Calculated properties

Mo2BH (I4/mcm) | r2SCAN | total magnetic moment per atom 0.0 μB/atom
CrN (Imm2) | r2SCAN | total magnetic moment per atom 0.2 μB/atom
TmCuP2Se6 (P31c) | PBE (remark: 4f moments left out) | total magnetic moment per atom 0.0 μB/atom
Li7Ag (Cmmm) | r2SCAN | total magnetic moment per atom 0.0 μB/atom
Sr2AgSi2O7 (P-421m) | r2SCAN | total magnetic moment per atom 0.0 μB/atom
Rb2ZnI4 (P21/m) | HSEsol | total magnetic moment per atom 0.0 μB/atom
FeInF6 (Imma) | r2SCAN+U | total magnetic moment per atom 0.0 μB/atom
La2Co2I (P63/mmc) | r2SCAN (remark: the magnetic order is undecided) | total magnetic moment per atom 0.5 μB/atom
Te6ICl2 (C2/m) | r2SCAN+rVV10 | total magnetic moment per atom 0.0 μB/atom
RbB6 (Pm-3m) | r2SCAN | total magnetic moment per atom 0.0 μB/atom
antifluorite Rb2Te (Fm-3m) | r2SCAN+rVV10 | total magnetic moment per atom 0.0 μB/atom
Li2BeTiO4 (Pc) | r2SCAN | total magnetic moment per atom 0.0 μB/atom
RuReO4 (P2/c) | PBEsol | total magnetic moment per atom 0.0 μB/atom
FeInGe2O7 (C2) | r2SCAN+U | total magnetic moment per atom 0.0 μB/atom
KTaS3 (P21/m) | r2SCAN+rVV10 | total magnetic moment per atom 0.0 μB/atom
La5CAs3 (P63/mcm) | r2SCAN | total magnetic moment per atom 0.0 μB/atom
CsAlGe3O8 (P-3m1) | r2SCAN+rVV10 | total magnetic moment per atom 0.0 μB/atom
Mg2ZnN2 (C2/c) | HSE06 | total magnetic moment per atom 0.0 μB/atom
fcc CoH | PBE | total magnetic moment per atom 0.6 μB/atom
CrTiCl3F3 (C2/c) | r2SCAN+U | total magnetic moment per atom 0.5 μB/atom
VSbO4 (Cmmm) | r2SCAN+U | total magnetic moment per atom 0.0 μB/atom
Na2Ag2O3 (Pmma) | r2SCAN | total magnetic moment per atom 0.0 μB/atom
Cu2MoTe4 (I-42m) | r2SCAN+rVV10 | total magnetic moment per atom 0.0 μB/atom
La4Rh3 (I-43d) | PBE | total magnetic moment per atom 0.0 μB/atom
KAuS2 (P4/mbm) | PBEsol | total magnetic moment per atom 0.0 μB/atom
KAcSn2O6 (I-42m) | r2SCAN+rVV10 | total magnetic moment per atom 0.0 μB/atom
Li2SrIr3 (P6/mmm) | r2SCAN | total magnetic moment per atom 0.0 μB/atom
PdPtCuZn (P4/mmm) | r2SCAN | total magnetic moment per atom 0.0 μB/atom
Cs2Te (P63/mmc) | r2SCAN+rVV10 | total magnetic moment per atom 0.0 μB/atom
CsCr2NS2 (Pmm2) | PBE | total magnetic moment per atom 0.0 μB/atom
perovskite KMgF3 (Pm-3m) | HSE06 | total magnetic moment per atom 0.0 μB/atom
SrPdSi (P213) | PBE | total magnetic moment per atom 0.0 μB/atom